Compound, Symmetry, Case, Method, Remark, Result
InSbSeTe2, No. 160, "+1.5% strain along [1-100], no Poisson relaxation", PBE+D3(BJ), -, E_strain 1.515 meV/atom; uniaxial tensile stress (negative in compression) 1.102 GPa
Ga6SeS5, Cm, +3% biaxial strain in the (100) plane, PBE+D3(BJ), doubtful, E_strain 7.449 meV/atom
CaCdO2, No. 123, +3.6% biaxial (001) strain at constant perpendicular cell length, PET-OMAD-S (machine-learned potential), -, E_strain 27.41 meV/atom; direction-averaged in-plane stress σip (positive for tension) 8.279 GPa
Sn5SiGe6, P31m, +1% biaxial strain in the (0001) plane, GFN1-xTB (tight binding), -, E_strain 2.037 meV/atom; direction-averaged in-plane stress σip (positive for tension) 1.156 GPa
C, -, "2D sheet, both in-plane lattice constants changed by -1%", PBEsol, "doubtful: the pseudopotential, basis or grid may have caused an error", E_strain 8.505 meV/atom
Y3CdAlS7, P63, +0.75% biaxial strain in the (0001) plane, PET-MAD-S 1.6 (machine-learned potential), -, E_strain 0.685 meV/atom; direction-averaged in-plane stress σip (positive for tension) 0.686 GPa
ordered Ga0.25In0.75N, No. 6, "(001) biaxial strain, ε = +2%", PBE, -, E_strain 8.134 meV/atom; direction-averaged in-plane stress σip (positive for tension) 4.425 GPa
ordered MgGe0.5Si0.5N2, No. 7, uniaxial strain ε = +0.75% along [010], PET-OMat-S (machine-learned potential), -, E_strain 0.416 meV/atom; uniaxial tensile stress (negative in compression) 1.619 GPa
Mn2Co3Ni3, No. 25, under +2.25% shear between [100] and [001], PET-OMat-S (machine-learned potential), -, E_strain 2.290 meV/atom; shear stress τ 2.917 GPa
GaInO3, No. 161, +3% biaxial (0001) strain at constant perpendicular cell length, CHGNet 0.3.0+D3(BJ) (machine-learned potential), -, E_strain 24.70 meV/atom; direction-averaged in-plane stress σip (positive for tension) 10.69 GPa
VTi2ZrN4, No. 10, "(010) biaxial strain, ε = +2%", PET-OMat-S (machine-learned potential), -, E_strain 11.25 meV/atom; direction-averaged in-plane stress σip (positive for tension) 8.756 GPa
SrAu5, No. 191, uniaxial strain ε = -1.5% along [0001], LDA, doubtful, E_strain 2.926 meV/atom
Sr4ZrTi3O12, Pmmm, "+1% biaxial strain in the (010) plane, other dimensions held", r²SCAN, -, E_strain 2.980 meV/atom; direction-averaged in-plane stress σip (positive for tension) 4.129 GPa
ordered W0.375Mo0.625N, No. 8, "(001) biaxial strain, ε = -1%", PET-MAD-S 1.6 (machine-learned potential), -, E_strain 2.825 meV/atom; direction-averaged in-plane stress σip (positive for tension) -4.566 GPa
willemite-II Si3N4, -, uniaxial strain ε = +3% along [001], PBE+D3(BJ), -, E_strain 6.214 meV/atom; uniaxial tensile stress (negative in compression) 7.029 GPa
SnSi5C4Ge2, P3m1, +3% biaxial strain in the (10-10) plane, PBE, doubtful, E_strain 21.56 meV/atom
MgZn2O3, No. 8, "(001) biaxial strain, ε = -0.75%", rigid-ion Morse (force field), -, E_strain 0.679 meV/atom; direction-averaged in-plane stress σip (positive for tension) -1.230 GPa
GeBrI, -, "2D sheet, both in-plane lattice constants changed by +0.5%", r²SCAN, -, E_strain 0.241 meV/atom; mean in-plane stress (σxx + σyy)/2 (negative in compression) 0.168 N/m
Ca3Zn6As3BiP2, No. 157, "+1.6% strain along [11-20], no Poisson relaxation", PET-OMAD-S+D3(BJ) (machine-learned potential), -, E_strain 2.062 meV/atom; uniaxial tensile stress (negative in compression) 2.065 GPa
ordered AlP0.25As0.5Sb0.25, No. 25, uniaxial strain ε = -1% along [001], PBEsol, -, E_strain 0.502 meV/atom; uniaxial tensile stress (negative in compression) -0.647 GPa
Pb2TiSnO6, No. 25, uniaxial strain ε = +1% along [100], MACE-MPA-0 (machine-learned potential), -, E_strain 0.625 meV/atom; uniaxial tensile stress (negative in compression) 1.464 GPa
WS2, -, "2D sheet, uniaxial strain of +1.5% parallel to the shortest primitive vector", MACE-MPA-0 (machine-learned potential), -, E_strain 1.764 meV/atom; 2D uniaxial stress σ (positive in tension) 1.201 N/m
ordered Zn0.5Cd0.5Te, No. 160, "(0001) biaxial strain, ε = +1.5%", bond-order (force field), -, E_strain 3.836 meV/atom; direction-averaged in-plane stress σip (positive for tension) 1.271 GPa
Cu2NF, No. 115, +3% biaxial (001) strain at constant perpendicular cell length, PBE, doubtful, E_strain 12.07 meV/atom
TaNbN2, Imm2, +2% uniaxial strain along [001], PBE, -, E_strain 6.735 meV/atom; uniaxial tensile stress (negative in compression) 10.28 GPa
InGaAlSb3, No. 44, "(100) biaxial strain, ε = -2%", PET-OMat-S (machine-learned potential), -, E_strain 6.999 meV/atom; direction-averaged in-plane stress σip (positive for tension) -1.768 GPa
ordered BaZr0.5Ti0.5O3, No. 225, uniaxial strain ε = -0.5% along [111], PBE, -, E_strain 0.208 meV/atom; uniaxial tensile stress (negative in compression) -1.238 GPa
Ga7AlAs8, Cm, +2% biaxial strain in the (100) plane, PET-OMAD-S (machine-learned potential), -, E_strain 7.870 meV/atom; direction-averaged in-plane stress σip (positive for tension) 2.677 GPa
24R-SiC, No. 160, uniaxial strain ε = +0.75% along [0001], LDA, -, E_strain 0.964 meV/atom; uniaxial tensile stress (negative in compression) 4.075 GPa
NdTaO4, P2/c, -2% biaxial strain in the (010) plane, PET-OMat-S (machine-learned potential), -, E_strain 10.38 meV/atom; direction-averaged in-plane stress σip (positive for tension) -6.271 GPa
CrO3, No. 40, uniaxial strain ε = +1.5% along [001], PBE+D3(BJ), -, E_strain 0.051 meV/atom; uniaxial tensile stress (negative in compression) 0.260 GPa
TaNbO5, No. 10, "(010) biaxial strain, ε = -1.5%", PET-OMAD-S+D3(BJ) (machine-learned potential), -, E_strain 9.112 meV/atom; direction-averaged in-plane stress σip (positive for tension) -8.461 GPa